Sr₁₁LaFe₆Mo₆O₃₆ in P1, no. 1 / r2SCAN+U / elastic constant (C11): 247 GPa / elastic constant (C12): 109 GPa / elastic constant (C13): 139 GPa / elastic constant (C22): 286 GPa / elastic constant (C23): 114 GPa / elastic constant (C33): 240 GPa
Ba2NpSnS6 in P21/c / r2SCAN+rVV10 / magnetisation: 0.13 T